Calculated properties

surface reaction CH₃CHNCH₃_ads → CH₃CNCH₃_ads + H_ads on single-crystal Cu(111); rev-vdW-DF2 (remark: not checked against measurements); reaction energy (each species adsorbed separately): 0.34 eV
amorphous InGaO_x (In/Ga = 3/1), Ga atom (bonded to 5 O; 3.52 Å from the defect) at an O vacancy holding one H (charge +1; as H on metal; the missing O was bonded to 3 In and 1 Ga; nearest metals In at 2.0 Å, In at 2.2 Å, In at 2.3 Å, Ga at 2.9 Å and In at 3.7 Å); HSE06 on r2SCAN geometries (remark: such values missed their lab check; a learned potential made the glass); quadrupole coupling C_Q of ⁷¹Ga: 16.9 MHz